## cobalt(III) phosphate (CoPO4) in P2_1/c, #14
r2SCAN+U results
average volume of cobalt atoms by Bader partitioning: 9.6 Å^3
average volume of phosphorus atoms by Bader partitioning: 2.8 Å^3
average volume of oxygen atoms by Bader partitioning: 16.5 Å^3

## Cr6GaSi in Pm-3
r2SCAN meta-GGA results
d ln M/d ln V: 3.57
hydrostatic bulk modulus: 92.3 GPa